Calculated properties

When CuIn2AsS2 (I-4m2) is calculated with PBEsol0 (remark: doubtful), the calculated largest energy gap near the Fermi level is 1.282 eV and the calculated highest occupied to lowest unoccupied eigenvalue gap is 1.282 eV.
When hexagonal Hg2NBr is calculated with HISS, the calculated largest energy gap near the Fermi level is 2.859 eV and the calculated highest occupied to lowest unoccupied eigenvalue gap is 2.859 eV.
When a Bi_Te center (next to 4 Y) in Y2SrTe4 (Cmcm) (site fraction 1/16) is calculated with EV93, the calculated largest energy gap near the Fermi level is 0.266 eV and the calculated highest occupied to lowest unoccupied eigenvalue gap is 0.266 eV.
When ZnGeP2 (I-42d) is measured, the band gap is 2.2 eV. We ran MS-B86bl on chalcopyrite ZnGeP2 (I-42d) and found that its calculated largest energy gap near the Fermi level is 1.462 eV and its calculated highest occupied to lowest unoccupied eigenvalue gap is 1.462 eV.